Computed values

Task: estimate the r²SCAN result for BaBiF6 (R-3m, #166).
Answer: DOS near E_F (about ±0.2 eV) 0.456 states/eV per atom

Task: estimate the GGA-PBEsol result for EuNi (Cmcm) (on the lattice of EuPd) (remark: doubtful: the average over energy may be far from the value at the Fermi level itself, and can even change the other way).
Answer: DOS near E_F (about ±0.2 eV) 4.335 states/eV per atom

Task: estimate the HSE12s result for AuAg2Sn4 (C2/m, #12) (+3% (001) biaxial strain, out-of-plane dimension fixed).
Answer: DOS near E_F (about ±0.2 eV) 0.353 states/eV per atom

Task: estimate the r²SCAN result for ZnNi5 (Cmmm) (+1.5% uniaxial strain along [100]).
Answer: DOS near E_F (about ±0.2 eV) 0.954 states/eV per atom, spin polarization near E_F -60.91 % and largest single-site spin moment (m_max) 0.561 μB

Task: estimate the GGA-PBEsol result for Cd2InVAs4 (I-4, #82) (-0.75% (001) biaxial strain).
Answer: DOS near E_F (about ±0.2 eV) 0.185 states/eV per atom, E_strained − E_unstrained 0.466 meV atom⁻¹ and mean in-plane stress (negative in compression) -0.377 GPa

Task: estimate the GGA-PBEsol result for TaTi3C2Si2 (Pmm2) (at 6 GPa) (remark: doubtful: the average over energy may be far from the value at the Fermi level itself, and can even change the other way).
Answer: DOS near E_F (about ±0.2 eV) 0.542 states/eV per atom

Task: estimate the GGA-PBEsol result for ScNiGa (P-62m, #189) (keeping the ScPdGa lattice).
Answer: DOS near E_F (about ±0.2 eV) 0.780 states/eV per atom

Task: estimate the SOGGA result for Ta2MnRu (P4/mmm).
Answer: DOS near E_F (about ±0.2 eV) 0.871 states/eV per atom, average Fermi velocity 2.978 10⁵ m/s, spin polarization near E_F 18.12 % and largest single-site spin moment (m_max) 0.128 μB